Calculated properties

orthorhombic NaYSiO4 (sodium yttrium orthosilicate) [Pnma], (010) facet; the study of adsorption in HSE06+D4 (starting from r2SCAN's structures); HSE06+D4 adsorption energy of hydrogen 0.85 eV
Ho2YbN2 [P-3m1], neutral N vacancy; r2SCAN+D4 (remark: 4f moments left out); ΔM_tot per vacancy 0.02 μB
monoclinic Sr3Al10Si2 [C2/m]; r2SCAN; incompressibility 60 GPa
triclinic Sr7Sc16CrSe32 [P-1]; HSEsol (remark: the magnetic order is undecided); net magnetization 0.07 μB/atom
orthorhombic Mn2O(AsO4) [Pnnm], double counting: following, kelvin: 600; r2SCAN+DMFT at 600 K; magnetic-ion share of the DMFT DOS at the gap edge where that share is smaller (0 if gapless or if a wide band sets the gap) 41 %
monoclinic Sr2BiAlO6 [P21/c]; HSE06; calculated minimum direct band gap 2.39 eV; calculated electronic band gap E_g with SOC included 2.42 eV
tetragonal Ti2CuO (001) surface [P4/nmm]; r2SCAN; surface formation energy 0.90 J/m²
rhombohedral GaTe (gallium monotelluride) [R3m]; DD-r2SCANH with spin-orbit coupling; excess of the smallest direct bandgap over the fundamental bandgap at the DD-r2SCANH level 0.34 eV
orthorhombic KTlLa4O4Te3 [Cmmm]; PBEsol; incompressibility 43 GPa
BaZn2Sb2 [Pnma]; HSE06; calculated E_gap 0.22 eV
SrCa2SnTe4 [Pmm2]; HSE06; calculated minimum direct band gap 1.12 eV; calculated electronic band gap E_g with SOC included 1.03 eV
hexagonal Ti2TaC2N (10-12) surface [P63/mmc]; r2SCAN; work function 3.45 eV
tetragonal KSrRu3As3 [P4/nmm]; r2SCAN+rVV10; density ρ 6.55 g/cm3; E_hull (compound itself excluded from the hull) 3 meV per atom; cohesive energy 4.66 eV per atom; density of states at the Fermi energy 0.31 per eV per atom
Fe5Co4Si [R-3m]; r2SCAN; maximum on-site magnetic moment 2.98 μB; magnetic polarization J 2.08 T; magnitude of the spin polarization at the Fermi level 62 %; energy advantage of parallel spin alignment over the best alternative arrangement 60 meV per magnetic atom
B82-Zr2Al [P63/mmc], (10-12) surface; r2SCAN; surface formation energy 1.85 J/m²
LaBi [I4/mmm]; optB86b-vdW; formation energy per atom -0.72 eV per atom [measured: LaBi (NaCl type, Fm-3m): formation enthalpy = -53 kcal/mol]